DFT results

At the r2SCAN+rVV10 with HSE06 band edges level, W on Bi's site in rhombohedral Bi2Te3 (R-3m) (in the growth that favours it most, with chemical potentials relative to the elements of 0 eV for W and -0.42 eV for Bi) (remark: not checked against measurements) shows a formation energy with Fermi level at valence band top (charge +3) of 1.17 eV, a formation energy with Fermi level at valence band top (charge +2) of 1.27 eV, a formation energy with Fermi level at valence band top (charge +1) of 1.40 eV, a formation energy with Fermi level at valence band top (charge 0) of 1.67 eV and a formation energy with Fermi level in mid gap of 1.67 eV.